Computed values

Mn2SrF6 (P-31m, No. 162) | PBEsol | elastic modulus C44: 33.23 GPa | largest atomic spin magnetic moment: 4.351 Bohr magnetons | Poisson's ratio (Voigt–Reuss–Hill average): 0.350 | isotropic aggregate VP: 4.989 km s⁻¹ | vt (polycrystal): 2.393 km s⁻¹ | elastic Debye temperature θD: 324.6 K
InNiRhZr (F-43m, No. 216), neutral vacant Rh site, 32-atom host supercell | r2SCAN+rVV10+SOC | mean density of states in a window of roughly ±0.4 eV centred on EF: 0.714 states/eV per atom